First-principles data

C15 TaCo2 in Fd-3m by PBEsol -> electronic DOS in a window of about ±0.4 eV centered on the Fermi energy 1.450 states/eV per atom, spin polarization around the Fermi energy -12.72 %, largest local magnetic moment (spin contribution) 0.358 Bohr magnetons
Mg2SnSiN4 in Pc, no. 7 by PET-MAD-S 1.6 (machine-learned potential) -> mean atomic volume 12.3 Å^3/atom
TiTaRu4Al2 in P4/mmm, no. 123 by PBE -> mean atomic volume 14.4 Å^3/atom
Pd4AgCuIn2 in Pm by r2SCAN -> mean atomic volume 16.0 Å^3/atom
ordered Ga0.5Al0.5N in P3m1, no. 156 by r2SCAN+rVV10 -> theoretical largest spacing between adjacent energy levels near the Fermi level 2.918 eV, theoretical electronic gap between occupied and empty levels 2.918 eV
β-zirconium nitride chloride, two-dimensional crystal, 1 layer by LDA -> conduction-band effective mass 0.58 m0
VCo2Ni in R-3m by r2SCAN (remark: doubtful) -> mean atomic volume 10.9 Å^3/atom
Mo2SSe3 in P21/m by PBE+D3(BJ) (remark: doubtful) -> conduction-band effective mass 0.56 m0
germanium carbide in P-6m2, no. 187, C(Ge) (q = 0), 36-atom cell by LDA -> theoretical largest spacing between adjacent energy levels near the Fermi level 0.365 eV, theoretical electronic gap between occupied and empty levels 0.365 eV
orthorhombic ZnSiN2 in Pna21, (100) surface, 10.5 Å film by HSE06@PBE -> theoretical bandgap 3.47 eV
ordered Ge0.25Si0.75O2 in C2, no. 5, F(i) (q = 0), 24-atom cell by HSE06@PBE -> theoretical largest spacing between adjacent energy levels near the Fermi level 4.032 eV, theoretical electronic gap between occupied and empty levels 2.676 eV, total spin magnetic moment of the cell 1 Bohr magnetons, largest local magnetic moment (spin contribution) 0.386 Bohr magnetons
rhombohedral aluminum carbide in R-3m, no. 166, Vac(Al) (q = 0) (site 1 of 2), 28-atom cell by PBEsol -> avg. 1NN radial relaxation around the defect (+ outward, − inward) 0.121 Å, max. displacement of host atoms 0.136 Å
L11 NiCu(10-10) slab in R-3m, no. 166, 5.6 Å film by PBEsol (remark: doubtful: it includes the strain energy of another functional's geometry) -> surface energy σ 2.38 J/m^2
PtCu4(001) slab in Immm, no. 71, 13.0 Å film by PBEsol -> average nearest-neighbor distance ⟨dNN⟩ 2.495 Å, geometric slab thickness excluding atomic radii 11.57 Å, minimum interatomic distance 2.476 Å
AlInN2 in Cm by PET-OMAD-S (machine-learned potential) -> formation energy referenced to the P63mc phases of InN and AlN 18.20 meV/atom
Bi4S3Te3 in C2/m, sheet, 2 layers by LDA -> electron affinity 5.25 eV
SnSiGe2O8 in P-1, no. 2 by rigid-ion Morse (force field) -> mean atomic volume 9.7 Å^3/atom
NbWMo2S8 in Pmm2, no. 25, Li(i) (q = 0), 24-atom cell by GFN1-xTB (tight binding) (remark: doubtful: the cells may differ in a second way, such as a distortion that only some of them made, so their differences needn't come from the stated change) -> electronic DOS in a window of about ±0.4 eV centered on the Fermi energy 0.325 states/eV per atom
K2TaNbO6 in P4/mmm by PBE -> theoretical largest spacing between adjacent energy levels near the Fermi level 1.589 eV, theoretical electronic gap between occupied and empty levels 1.589 eV [experiment: KTa0.5Nb0.5O3 (alloy): band gap = 3.6 eV]
nickel, (11-20) thin film, about 8 Å thick, with Pd for the outermost Ni by LDA -> workfunction 5.24 eV
Sc4InN5 in C2/m, (100) surface, 4.6 Å film by r2SCAN -> surface energy σ 3.50 J/m^2
HfZrN2 in P4/mmm by PBE (remark: doubtful) -> electronic DOS in a window of about ±0.4 eV centered on the Fermi energy 0.314 states/eV per atom
Bi4Se5Te in C2/m, sheet, 1 layer by HSE06@PBE -> theoretical direct gap Eg,dir 1.868 eV
VWN2(100) slab in Imm2, no. 44, 5.7 Å film by PBE -> average nearest-neighbor distance ⟨dNN⟩ 2.025 Å, geometric slab thickness excluding atomic radii 4.047 Å, minimum interatomic distance 1.973 Å